When a surface Mo atom (bonded to 10 Mo, and to O and Ti of the adsorbate; 0.1 Å above the adsorbate-free surface's top heavy atom; one of 2 alike) beside intact adsorbed Ti(OMe)4 on bare Mo(110) (coverage 0.89 per nm²) is calculated with r2SCAN+rVV10, the length of the shortest molybdenum–molybdenum bond is 2.67 Å, the d_max(Mo–Mo) is 3.34 Å, the molybdenum–oxygen bond distance to the adsorbate is 2.16 Å and the molybdenum–titanium bond distance to the adsorbate is 2.64 Å.